Simulation summary

Task: estimate the PBEsol (partly with r2SCAN force constants) + T-matrix and Boltzmann transport result for Cu(i) in 4H-SiC (4H structure, charge state +1, electron-phonon scattering not included, defect density 1e20 cm^-3) (remark: the same calculation in r2SCAN missed its lab check on dopants that give free carriers; the defect's scattering is probably a little low; from a small supercell, whose images affect the defect strongly).
Answer: mean phonon-defect scattering rate (2 THz) 0.71 ns⁻¹, mean phonon-defect scattering rate (3 THz) 6.6 ns⁻¹, mean phonon-defect scattering rate (4 THz) 84 ns⁻¹, mean phonon-defect scattering rate (6 THz) 120 ns⁻¹, mean phonon-defect scattering rate (8 THz) 73 ns⁻¹ and mean phonon-defect scattering rate (12 THz) 69 ns⁻¹